First-principles data

orthorhombic Sr2Ag5Al5 in #47 / r²SCAN, harmonic / lowest optical phonon at Γ (negative if imaginary) by r2SCAN: 68 cm⁻¹ / highest phonon at Γ without the LO shift by r2SCAN: 333 cm⁻¹ / lowest phonon among the waves that double the cell (negative if imaginary) by r2SCAN: 41 cm⁻¹ / most imaginary phonon (negative, or 0 if there is none) by r2SCAN: 0 cm⁻¹ / top of the phonon spectrum by r2SCAN: 348 cm⁻¹ / mean phonon frequency by r2SCAN: 150 cm⁻¹
triclinic K2Cu3Ge4SiO14 in #2 / r²SCAN+U / volume: 13.2 Å³ per atom
TiB in Cmcm, (010) surface / r2SCAN / surface energy: 2.06 J/m²
tetragonal Al4SnSb2Te in #121 / derived from AMSET without the carriers' screening of phonons (r²SCAN's bands fitted to HSE06's, with spin-orbit coupling), and from the phonons' Boltzmann equation (r²SCAN+rVV10) / peak figure of merit with holes at 300 K for the calculated lattice: 0.0195
In6Sn in R-3, (41-50) surface / r2SCAN (remark: perhaps lowered by a distortion) / surface energy: 0.38 J/m²
LaAgIn2 in I4/mmm / r2SCAN / shear modulus: 28 GPa / Young's modulus: 73 GPa
chalcopyrite zinc silicon diarsenide in #122 / strained cells' levels (r²SCAN, without spin-orbit coupling) / holes' deformation potential: 1.6 eV
Fe5Sn in P-3m1 / r²SCAN+rVV10 / ratio of the second-greatest to the greatest of the three principal plasma energies: 1 / share of sunlight that a flat surface absorbs: 39 % / transmittance of daylight through a film 10 nm thick: 29 % / plasmonic quality −ε1/ε2 at 1550 nm: 0.67 / reflectance at 1550 nm: 78 % / contrast of the reflectance between polarisations at 1550 nm: 1 points
tetragonal Nb4CrSi3 in #140 / Meep, on r²SCAN / wire-grid extinction ratio at 365 nm: 35.4 dB / wire-grid transmittance at 365 nm: 64 %
monoclinic Ga3AsTeSe2 in #8 / HSE06 with spin-orbit coupling / linear coefficient of the conduction edge's spin splitting in HSE06: 0.286 eV Å / overall share of the conduction edge's spins on one axis in HSE06: 69 % / excess of the least direct gap over the band gap with spin-orbit coupling in HSE06: 0.00 eV / overall share of the valence edge's spins on one axis in HSE06: 94 % / valley splitting of the valence edge in HSE06: 0.000 meV / share of Rashba's pattern in the conduction edge's spins in HSE06: 92 %
cubic Y3TeSe3 in #214 / r2SCAN / contrast of the reflectance between polarisations at 633 nm: 0 points / mean ε2 of the transitions between bands from 800 to 2500 nm: 2.1 / mean absorption of a small sphere in water from 700 to 1350 nm: 13.5 μm² per μm³ / mean absorption of a small sphere in water from 400 to 700 nm: 2.4 μm² per μm³
tetragonal NdCd6 in #123 / r2SCAN / energy of formation: -0.20 eV per atom
1:2 ordered perovskite barium magnesium tantalum oxide / r2SCAN / lattice thermal conductivity along a at 300 K by the Boltzmann equation in r2SCAN: 6.37 W/(m K) / lattice thermal conductivity along b at 300 K by the Boltzmann equation in r2SCAN: 6.37 W/(m K) / lattice thermal conductivity along c at 300 K by the Boltzmann equation in r2SCAN: 5.56 W/(m K) / free path beyond which half of the heat is carried at 300 K by the Boltzmann equation in r2SCAN: 28.2 nm / mean lattice thermal conductivity with one isotope of each element at 300 K by the Boltzmann equation in r2SCAN: 6.13 W/(m K) / share of the heat-carrying phonons' scattering that is by four-phonon collisions at 300 K by the Boltzmann equation in r2SCAN: 5.8 %
rhombohedral Na3Ba2Cu2 in #166 / rev-vdW-DF2 / density: 2.93 g/cm³ / energy above competing phases: 33 meV/atom / states at Fermi level: 0.66 per eV per atom
MgHg4Te5 in R3m / r²SCAN+rVV10 / energy of formation: -0.33 eV per atom
orthorhombic Hf2Zr3Ge2Sb2 in #63 / r²SCAN+rVV10 / highest zone-centre line's slope with pressure: 3.29 cm⁻¹ per GPa / highest zone-centre line's Grüneisen parameter: 1.48 / highest Raman-active line's slope with pressure: 2.97 cm⁻¹ per GPa / least Grüneisen parameter of a zone-centre line above 50 cm⁻¹: 0.97 / bulk modulus under hydrostatic pressure: 130 GPa / highest vibration at Γ, without the longitudinal shift: 288 cm⁻¹
hexagonal Sc2Ni3Be in #194 / r2SCAN / energy of formation: -0.48 eV per atom
orthorhombic TaSn2 in #70 / PBEsol / resistivity at 300 K: 53.7 μΩ cm
Mg3VO4 in P2/c, (10-1) surface / r²SCAN+U / surface energy: 1.19 J/m²
tetragonal Al2SnTe in #122 / strained cells' levels (r²SCAN, without spin-orbit coupling) / electrons' deformation potential: 2.2 eV
triclinic Hf7TiO16 in #1 / r2SCAN / volume: 11.0 Å³ per atom
Mg2GaSbO6 in R3 / DD-RSH-CAM with spin-orbit coupling / theoretical band gap: 6.75 eV
monoclinic Sr2Ga2GeO7 in #4 / r2SCAN / shear modulus: 44 GPa / Young's modulus: 115 GPa
hexagonal neodymium orthophosphate (NdPO4) in #180, (21-30)-oriented surface / r2SCAN / surface energy: 0.76 J/m²